First-principles data

With r2SCAN, we obtain for K$_{2}$Gd$_{4}$Cu$_{4}$S$_{9}$ [C2/m, #12] a calculated band gap of 1.04 eV.
Calculations on HfZrTiPd4P4 [Pm] with HSE06 yield a calculated band gap with spin-orbit coupling of 0.00 eV.